DFT results

According to r2SCAN+rVV10, monoclinic IrSb3S6 [P21/m] has a formation energy of -0.33 eV per atom.
At the DFT (r2SCAN) level, tetragonal YTi4Rh5 [P4/mmm] shows a plasma frequency of 3.75 eV, a rms Fermi velocity of 3.27 ×10⁵ m/s, a resistivity times mean free path of 12.2 ×10⁻¹⁶ Ω m², a lowest plasma frequency of 1.51 eV, a highest plasma frequency of 4.47 eV and a resistivity times mean free path along best axis of 8.66 ×10⁻¹⁶ Ω m².
According to r2SCAN+U, orthorhombic Ac2PuO6 [Pnnm] has a formation energy of -3.27 eV per atom.
According to DFT (r2SCAN), monoclinic Sc2NiSi [P21/m] has a mean Bader basin volume (Sc) of 11.7 Å³, a mean Bader basin volume (Ni) of 21.4 Å³ and a mean Bader basin volume (Si) of 25.2 Å³.